Formula & Space group & Functional & Remark & Result \\
\hline
orthorhombic CrLaSe₃ & #62 & r²SCAN & - & elastic stiffness constant C11 98.3 GPa; elastic stiffness constant C12 51.3 GPa; elastic stiffness constant C13 60.2 GPa; elastic stiffness constant C22 143 GPa; elastic stiffness constant C23 43.2 GPa; elastic stiffness constant C33 131 GPa \\
CuFeF6 & R-3 & r2SCAN+U & - & elastic stiffness constant C11 77.2 GPa; elastic stiffness constant C12 -20.8 GPa; elastic stiffness constant C13 32.3 GPa; elastic stiffness constant C33 122 GPa; elastic stiffness constant C44 63.6 GPa; elastic stiffness constant C14 -28.8 GPa \\
triclinic Ta₂FeF₁₂ & #2 & r2SCAN+U+rVV10 & - & elastic stiffness constant C24 1.7 GPa; elastic stiffness constant C25 0.7 GPa; elastic stiffness constant C26 0.1 GPa; elastic stiffness constant C34 -0.5 GPa; elastic stiffness constant C35 -3.6 GPa; elastic stiffness constant C36 1.7 GPa \\
monoclinic AlInBa & #12 & r²SCAN & - & elastic stiffness constant C46 -2.9 GPa \\
BiMgO2F & P21/m & r²SCAN & - & elastic stiffness constant C44 93.3 GPa; elastic stiffness constant C55 21.3 GPa; elastic stiffness constant C66 26.1 GPa; elastic stiffness constant C15 11.3 GPa; elastic stiffness constant C25 7.1 GPa; elastic stiffness constant C35 12.3 GPa \\
orthorhombic CdAg₂GeTe₂Se₂ & #42 & r2SCAN+rVV10 & - & elastic stiffness constant C11 69.0 GPa; elastic stiffness constant C12 31.2 GPa; elastic stiffness constant C13 42.7 GPa; elastic stiffness constant C22 72.4 GPa; elastic stiffness constant C23 42.8 GPa; elastic stiffness constant C33 60.5 GPa \\
orthorhombic AlTm₂Si₂ & #71 & r²SCAN & - & elastic stiffness constant C11 187 GPa; elastic stiffness constant C12 64.9 GPa; elastic stiffness constant C13 57.3 GPa; elastic stiffness constant C22 138 GPa; elastic stiffness constant C23 65.1 GPa; elastic stiffness constant C33 196 GPa \\
triclinic C₂₀H₁₄ClN & #2 & r2SCAN+rVV10 & - & elastic stiffness constant C24 -0.6 GPa; elastic stiffness constant C25 1.0 GPa; elastic stiffness constant C26 2.1 GPa; elastic stiffness constant C34 4.0 GPa; elastic stiffness constant C35 4.0 GPa; elastic stiffness constant C36 -0.1 GPa \\
rhombohedral LaRhB₂O₆ & #148 & r²SCAN & - & elastic stiffness constant C15 -20.1 GPa \\
triclinic SnAu₂BaSe₃S & #1 & r2SCAN+rVV10 & - & elastic stiffness constant C24 -6.9 GPa; elastic stiffness constant C25 0.7 GPa; elastic stiffness constant C26 -3.6 GPa; elastic stiffness constant C34 -3.9 GPa; elastic stiffness constant C35 5.8 GPa; elastic stiffness constant C36 2.2 GPa \\
monoclinic VRbP₂S₇ & #5 & r2SCAN+rVV10 & - & elastic stiffness constant C46 -1.0 GPa \\
YCoSi2 & Cmcm & r²SCAN & - & elastic stiffness constant C11 201 GPa; elastic stiffness constant C12 89.1 GPa; elastic stiffness constant C13 68.6 GPa; elastic stiffness constant C22 230 GPa; elastic stiffness constant C23 112 GPa; elastic stiffness constant C33 234 GPa \\
orthorhombic Ga₃Co & #62 & r²SCAN & elastically unstable & elastic stiffness constant C11 146 GPa; elastic stiffness constant C12 110 GPa; elastic stiffness constant C13 107 GPa; elastic stiffness constant C22 213 GPa; elastic stiffness constant C23 71.2 GPa; elastic stiffness constant C33 185 GPa \\
rhombohedral ScAg₇F₁₂ & #148 & r²SCAN & - & elastic stiffness constant C15 -0.8 GPa \\
tetragonal AlCaGeF & #129 & r²SCAN & - & elastic stiffness constant C11 157 GPa; elastic stiffness constant C12 22.1 GPa; elastic stiffness constant C13 33.9 GPa; elastic stiffness constant C33 91.7 GPa; elastic stiffness constant C44 27.2 GPa; elastic stiffness constant C66 28.5 GPa \\
monoclinic Cu₈Fe₂O₂₁P₄ & #5 & r2SCAN+U & - & elastic stiffness constant C11 132 GPa; elastic stiffness constant C12 66.9 GPa; elastic stiffness constant C13 76.9 GPa; elastic stiffness constant C22 179 GPa; elastic stiffness constant C23 83.1 GPa; elastic stiffness constant C33 218 GPa \\
hexagonal In₃IrMg₃Ge₂ & #189 & r²SCAN & - & elastic stiffness constant C11 112 GPa; elastic stiffness constant C12 55.1 GPa; elastic stiffness constant C13 57.7 GPa; elastic stiffness constant C33 86.8 GPa; elastic stiffness constant C44 24.4 GPa \\
SiS2 & I212121 & r²SCAN & - & elastic stiffness constant C44 21.2 GPa; elastic stiffness constant C55 66.2 GPa; elastic stiffness constant C66 13.2 GPa \\
triclinic PdP₃O₉ & #2 & r²SCAN & - & elastic stiffness constant C45 0.5 GPa; elastic stiffness constant C46 0.4 GPa; elastic stiffness constant C56 -5.5 GPa \\
rhombohedral InS (indium monosulfide) & #160 & r2SCAN+rVV10 & - & elastic stiffness constant C11 83.2 GPa; elastic stiffness constant C12 28.6 GPa; elastic stiffness constant C13 13.9 GPa; elastic stiffness constant C33 34.2 GPa; elastic stiffness constant C44 11.4 GPa; elastic stiffness constant C14 3.3 GPa \\
tetragonal SrWO₄ (strontium tungstate) & #125 & r²SCAN & - & elastic stiffness constant C11 108 GPa; elastic stiffness constant C12 29.9 GPa; elastic stiffness constant C13 63.8 GPa; elastic stiffness constant C33 138 GPa; elastic stiffness constant C44 53.7 GPa; elastic stiffness constant C66 22.7 GPa \\
tetragonal Sn₄IrNi₃Sr₂ & #115 & r²SCAN & - & elastic stiffness constant C11 142 GPa; elastic stiffness constant C12 46.9 GPa; elastic stiffness constant C13 71.2 GPa; elastic stiffness constant C33 127 GPa; elastic stiffness constant C44 35.5 GPa; elastic stiffness constant C66 33.6 GPa \\
orthorhombic GeTe (germanium telluride) & #63 & r2SCAN+rVV10 & elastically unstable & elastic stiffness constant C11 92.2 GPa; elastic stiffness constant C12 6.4 GPa; elastic stiffness constant C13 40.9 GPa; elastic stiffness constant C22 37.8 GPa; elastic stiffness constant C23 8.9 GPa; elastic stiffness constant C33 97.8 GPa \\
tetragonal TiLaGe & #129 & r²SCAN & - & elastic stiffness constant C11 118 GPa; elastic stiffness constant C12 54.6 GPa; elastic stiffness constant C13 38.1 GPa; elastic stiffness constant C33 89.8 GPa; elastic stiffness constant C44 40.5 GPa; elastic stiffness constant C66 61.5 GPa \\
hexagonal Cd₃Gd & #194 & r²SCAN & - & elastic stiffness constant C11 76.4 GPa; elastic stiffness constant C12 60.0 GPa; elastic stiffness constant C13 40.4 GPa; elastic stiffness constant C33 118 GPa; elastic stiffness constant C44 26.0 GPa \\
triclinic Ca₂Sr₁₃ & #2 & r²SCAN & - & elastic stiffness constant C24 -0.3 GPa; elastic stiffness constant C25 0.0 GPa; elastic stiffness constant C26 -0.2 GPa; elastic stiffness constant C34 0.3 GPa; elastic stiffness constant C35 -0.4 GPa; elastic stiffness constant C36 3.3 GPa \\
orthorhombic Au₄Pd₃Sr₂ & #69 & r²SCAN & elastically unstable & elastic stiffness constant C44 43.0 GPa; elastic stiffness constant C55 -45.7 GPa; elastic stiffness constant C66 34.6 GPa \\
Hf3TiC2Se2 & P3m1 & r²SCAN & - & elastic stiffness constant C11 310 GPa; elastic stiffness constant C12 87.2 GPa; elastic stiffness constant C13 95.1 GPa; elastic stiffness constant C33 328 GPa; elastic stiffness constant C44 135 GPa; elastic stiffness constant C14 4.4 GPa \\
tetragonal Al₂AuNi₂ & #127 & r²SCAN & - & elastic stiffness constant C11 249 GPa; elastic stiffness constant C12 138 GPa; elastic stiffness constant C13 120 GPa; elastic stiffness constant C33 248 GPa; elastic stiffness constant C44 69.2 GPa; elastic stiffness constant C66 58.7 GPa \\
Sc3Te4 & Pbam & r2SCAN+rVV10 & - & elastic stiffness constant C11 81.8 GPa; elastic stiffness constant C12 28.4 GPa; elastic stiffness constant C13 29.0 GPa; elastic stiffness constant C22 85.6 GPa; elastic stiffness constant C23 26.2 GPa; elastic stiffness constant C33 87.7 GPa \\
Sc6SnGe2Te3 & C2/m & r²SCAN & - & elastic stiffness constant C11 142 GPa; elastic stiffness constant C12 28.7 GPa; elastic stiffness constant C13 31.6 GPa; elastic stiffness constant C22 119 GPa; elastic stiffness constant C23 58.3 GPa; elastic stiffness constant C33 116 GPa \\
monoclinic Sn₃HgSbP & #11 & r2SCAN+rVV10 & - & elastic stiffness constant C46 0.7 GPa \\